Simulation summary

According to RPBE//rev-vdW-DF2, the reaction Mo(acac)3(g) + 9/2 HCHO(g) → Mo(s) + 9/2 C2H2(g) + 21/2 CO(g) + 21/2 H2(g) (acac: acetylacetonate) (remark: this method missed its lab check, putting depositions too far uphill) has an electronic reaction energy of 19.98 eV, a reaction free energy with each gas at 1 bar (200 °C) of 3.49 eV, a reaction free energy with each gas at 1 bar (300 °C) of 0.65 eV and a reaction free energy with each gas at 1 bar (400 °C) of -2.20 eV. At the rev-vdW-DF2 level, the reaction Ru(CH2CHCH2)2(cod)(g) + 9 H2(g) → Ru(s) + 4 C2H4(g) + 6 CH4(g) (cod: 1,5-cyclooctadiene) (remark: this method missed its lab check, putting depositions too far uphill) shows an electronic reaction energy of -5.18 eV, a reaction free energy with each gas at 1 bar (200 °C) of -5.56 eV, a reaction free energy with each gas at 1 bar (300 °C) of -5.86 eV and a reaction free energy with each gas at 1 bar (400 °C) of -6.12 eV.